Calculated properties

## LiAg2SbS4 (Pmn2_1)
r2SCAN results
density: 4.17 g/cm³
energy above competing phases: 8 meV/atom
cohesive energy: 3.16 eV/atom

## Ir2B (P6_3/mmc)
r2SCAN results
density: 18.50 g/cm³
energy above competing phases: 38 meV/atom
cohesive energy: 6.98 eV/atom
states at Fermi level: 0.57 per eV per atom

## AgCuP2S2 (P3_1)
r2SCAN results
density: 4.37 g/cm³
energy above competing phases: 35 meV/atom
cohesive energy: 3.46 eV/atom

## Tb2PS (R-3m)
r2SCAN results
density: 7.11 g/cm³
energy above competing phases: -6 meV/atom
states at Fermi level: 0.30 per eV per atom

## Al3BC (P63/mmc)
r2SCAN results
density: 2.85 g/cm³
cohesive energy: 5.11 eV/atom

## PtO2 (Pnma)
r2SCAN results
density: 10.81 g/cm³
cohesive energy: 4.36 eV/atom
expt.: PtO2 (P-3m1): density = 10.2 g/cm³

## Cs4Cd2GeSiTe8 (Cc)
r²SCAN+rVV10 results
density: 4.78 g/cm³
energy above competing phases: 10 meV/atom
cohesive energy: 2.93 eV/atom

## PF3 (Pnma)
r²SCAN+rVV10 results
density: 2.25 g/cm³
energy above competing phases: 42 meV/atom
cohesive energy: 4.03 eV/atom

## NaGaGeSi2As2 (R3m)
r²SCAN+rVV10 results
density: 3.99 g/cm³
energy above competing phases: 43 meV/atom
cohesive energy: 3.68 eV/atom

## In4C6Te5 (P3m1)
r²SCAN+rVV10 results
density: 5.22 g/cm³
energy above competing phases: 23 meV/atom
cohesive energy: 4.86 eV/atom

## CoMnIn2O6 (R3)
r²SCAN+U results
density: 6.59 g/cm³

## Ca2YCu3O6 (C2/m)
r2SCAN results
density: 5.38 g/cm³
energy above competing phases: 69 meV/atom
cohesive energy: 5.23 eV/atom
states at Fermi level: 0.14 per eV per atom

## NaYMgF6 (P3)
r2SCAN results
density: 4.13 g/cm³
energy above competing phases: 65 meV/atom
cohesive energy: 5.24 eV/atom

## ordered Mg0.5Cd0.5Sb (P2_12_12_1)
r²SCAN+rVV10 results
density: 5.53 g/cm³
energy above competing phases: 25 meV/atom
cohesive energy: 2.41 eV/atom

## Be2Ge3O8 (Pmn21)
r2SCAN results
density: 5.28 g/cm³
energy above competing phases: 27 meV/atom
cohesive energy: 5.38 eV/atom

## Na2HgGeS4 (I-42m)
r2SCAN results
density: 3.69 g/cm³
energy above competing phases: 53 meV/atom
cohesive energy: 3.05 eV/atom